We ran DFT-r2SCAN on Sr2MgSb2 (#36) and found that its heat of formation is -1.13 eV per atom. When Mg2AlGa3O8 (Cm) is calculated with DFT-PBEsol, the heat of formation is -2.40 eV per atom. We ran DFT-r2SCAN on Zn2Hg3Se2Te3 (#8) and found that its heat of formation is -0.38 eV per atom. When In3P2Sb (#8) is calculated with MACE-MPA-0 (machine-learned potential), the heat of formation is -0.16 eV per atom. When Cd5S3SeTe (#44) is calculated with DFT-HSE06, the heat of formation is -0.72 eV per atom. We ran optPBE-vdW on YScTe3 (#11) (remark: doubtful: it includes the strain energy of another functional's geometry) and found that its heat of formation is -1.34 eV per atom. When W4Mo4CoNi (P1) is calculated with DFT-r2SCAN, the heat of formation is 0.19 eV per atom. When YAuSi (P-62m) is calculated with DFT-r2SCAN, the heat of formation is -0.86 eV per atom. When MgSc2N (#194) is calculated with r2SCAN+rVV10, the heat of formation is -1.11 eV per atom. We ran vdW-DF-C09 on ZrIr2In (#139) (remark: doubtful: it includes the strain energy of another functional's geometry) and found that its heat of formation is -0.62 eV per atom. We ran DFT-HSE06 on Sn2Se3 (#167) (remark: doubtful: it includes the strain energy of another functional's geometry) and found that its heat of formation is -0.26 eV per atom. When Au9Sn (#12) is calculated with DFT-PBEsol, the heat of formation is -0.02 eV per atom.